Calculated properties

Within r2SCAN+rVV10, the reaction O-H* + RuCp2 → O-Ru(C5H5)* + CpH (RuCp2 = bis(cyclopentadienyl)ruthenium) on hydroxylated monoclinic HfO2(-111), with 2.3 terminal OH and 2.3 bridging OH per nm² (1.31 nm² cell) (remark: the reference surface relaxed to a lower form) is found to have a length of the Ru-O bond created by the reaction, measured in the product of 1.91 Å. Within r2SCAN+rVV10, the reaction C4H9S* → C4H9* + S* at a full inhibitor layer of butanethiol (bound by BuSH → C4H9S* + ½ H2; 6.1 per nm²) on clean tungsten (110) surface (supercell area of 1.48 nm²) is found to have a S–C separation at the saddle point for the bond that breaks of 2.47 Å, a lower bound on ν_imag of the transition state of 143 cm^-1 and an Ea(with ZPE) − Ea(without ZPE) of -0.06 eV. Within transition-state theory on rev-vdW-DF2//r2SCAN+rVV10, Mo(CO)6 adsorbed on a full inhibitor layer of 1-octanethiol (bound by OctSH → C8H17S* + ½ H2; 5.6 per nm²), less one molecule per cell, on bare TiN(100) (1.78 nm² cell, gas at 10 Pa) (remark: not checked against measurements; its electronic state is in doubt; the reference layer relaxed to a lower form; with estimated vibrations) is found to have a base-10 logarithm of the equilibrium fractional coverage of the intact adsorbate at 250 °C, without reactions of -9.1. The reaction [C2H3O2]* + Ru(PhEt)(Et-chd) → [C2H3O2]Ru(PhEt)* + Et-chd (Ru(PhEt)(Et-chd) = (1-ethyl-1,4-cyclohexadiene)(ethylbenzene)ruthenium) at a full inhibitor layer of acetic acid (bound by AcOH → C2H3O2* + ½ H2; 6.7 per nm²) on clean copper (111) surface (lateral cell area 1.48 nm², under 10 Pa of gas) was studied in transition-state theory on r2SCAN+rVV10 (remark: not checked against measurements; from a constrained structure, not a true saddle; the true top may be higher; with estimated vibrations), where its log10 of the site-normalized net reaction rate in s⁻¹ at 150 °C, with competing channels neglected equals -16.7, its log10 of the site-normalized net reaction rate in s⁻¹ at 250 °C, with competing channels neglected equals -13.4 and its log10 of the site-normalized net reaction rate in s⁻¹ at 350 °C, with competing channels neglected equals -11.1. Tetrakis(dimethylamido)hafnium adsorbed on a full inhibitor layer of phenol (bound by phenol → C6H5O* + ½ H2; 2.5 per nm²) on clean ruthenium (0001) surface (lateral cell area 1.57 nm², under 10 Pa of gas) was studied in transition-state theory on rev-vdW-DF2//r2SCAN+rVV10 (remark: not checked against measurements; with estimated vibrations), where its base-10 logarithm of the equilibrium fractional coverage of the intact adsorbate at 250 °C, without reactions equals -8.9. Within transition-state theory on rev-vdW-DF2//r2SCAN+rVV10, the reaction O-H* + Ni(dmap)2 → O-Ni(dmap)* + Hdmap (Ni(dmap)2 = bis(1-dimethylamino-2-propoxo)nickel) at a full inhibitor layer of (dimethylamino)trimethylsilane (bound by SiMe3(NMe2) + H* → SiC3H9* + C2H7N; 2.8 per nm²) on amorphous SiO2 with 4.1×10¹⁴ OH/cm² (lateral cell area 1.45 nm², under 10 Pa of gas) (remark: not checked against measurements; crowded by its periodic images; from a constrained structure, not a true saddle; its electronic state is in doubt; one patch of a glass that a learned potential made; the final products' energy is unknown; the slab has a lower form; with estimated vibrations) is found to have a log10 of the site-normalized net reaction rate in s⁻¹ at 150 °C, with competing channels neglected of -41.4, a log10 of the site-normalized net reaction rate in s⁻¹ at 250 °C, with competing channels neglected of -34.4 and a log10 of the site-normalized net reaction rate in s⁻¹ at 350 °C, with competing channels neglected of -29.6.